{"formula": "orthorhombic CoAl4", "sg": "Cmmm, #65", "xc": "r²SCAN", "shear modulus [GPa]": 74.8, "Young's modulus [GPa]": 185, "Poisson ratio": 0.24, "density [g/cm³]": 3.71, "hydrostatic bulk modulus [GPa]": 118, "universal anisotropy index": 0.27}
{"formula": "orthorhombic Sr2IrSi3", "sg": "Fmmm, #69", "xc": "r²SCAN", "shear modulus [GPa]": 44.2, "Young's modulus [GPa]": 109, "Poisson ratio": 0.24, "density [g/cm³]": 5.38, "hydrostatic bulk modulus [GPa]": 66.2, "universal anisotropy index": 0.55}
{"formula": "tetragonal Zr4MoIr3", "sg": "I4/mmm, #139", "xc": "r²SCAN", "shear modulus [GPa]": 75.5, "Young's modulus [GPa]": 201, "Poisson ratio": 0.33, "density [g/cm³]": 12.1, "hydrostatic bulk modulus [GPa]": 197, "universal anisotropy index": 0.14}
{"formula": "hexagonal LuGaO3", "sg": "P63/mmc, #194", "measured": "LuGaO3 (phase not stated): density = 8.8 g/cm³", "xc": "r²SCAN", "shear modulus [GPa]": 84.1, "Young's modulus [GPa]": 220, "Poisson ratio": 0.31, "density [g/cm³]": 8.16, "hydrostatic bulk modulus [GPa]": 191, "universal anisotropy index": 0.44}
{"formula": "cubic NiSnGe", "sg": "F-43m, #216", "xc": "r²SCAN", "shear modulus [GPa]": 33.2, "Young's modulus [GPa]": 90.3, "Poisson ratio": 0.36, "density [g/cm³]": 7.82, "hydrostatic bulk modulus [GPa]": 106, "universal anisotropy index": 0.15}
{"formula": "hexagonal BaNi3Si2", "sg": "P63/mmc, #194", "xc": "r²SCAN", "shear modulus [GPa]": 38.8, "Young's modulus [GPa]": 103, "Poisson ratio": 0.33, "density [g/cm³]": 6.09, "hydrostatic bulk modulus [GPa]": 96.5, "universal anisotropy index": 0.82}
{"formula": "monoclinic Ta2IrS6", "sg": "C2/m, #12", "xc": "r²SCAN+rVV10", "shear modulus [GPa]": 27.4, "Young's modulus [GPa]": 68.7, "Poisson ratio": 0.25, "density [g/cm³]": 7.02, "hydrostatic bulk modulus [GPa]": 36.0, "universal anisotropy index": 6.1}
{"formula": "cubic ZrOSe", "sg": "P213, #198", "xc": "r²SCAN", "shear modulus [GPa]": 55.0, "Young's modulus [GPa]": 145, "Poisson ratio": 0.32, "density [g/cm³]": 6.19, "hydrostatic bulk modulus [GPa]": 133, "universal anisotropy index": 0.05}
{"formula": "Fe6ZnP4", "sg": "Amm2", "xc": "r²SCAN", "shear modulus [GPa]": 72.2, "Young's modulus [GPa]": 181, "Poisson ratio": 0.25, "density [g/cm³]": 6.71, "hydrostatic bulk modulus [GPa]": 119, "universal anisotropy index": 0.30}
{"formula": "Sc4SnCBi", "sg": "Cmcm", "xc": "r²SCAN", "shear modulus [GPa]": 47.5, "Young's modulus [GPa]": 119, "Poisson ratio": 0.25, "density [g/cm³]": 5.73, "hydrostatic bulk modulus [GPa]": 80.4, "universal anisotropy index": 1.1}
{"formula": "tetragonal Mg3ZrIn4", "sg": "I4/mmm, #139", "xc": "r²SCAN", "shear modulus [GPa]": 23.4, "Young's modulus [GPa]": 62.2, "Poisson ratio": 0.33, "density [g/cm³]": 5.88, "hydrostatic bulk modulus [GPa]": 61.5, "universal anisotropy index": 0.94}
{"formula": "tetragonal CdIn2SnAs4", "sg": "I-42m, #121", "xc": "r²SCAN+rVV10", "shear modulus [GPa]": 26.9, "Young's modulus [GPa]": 70.0, "Poisson ratio": 0.30, "density [g/cm³]": 5.63, "hydrostatic bulk modulus [GPa]": 58.7, "universal anisotropy index": 0.73}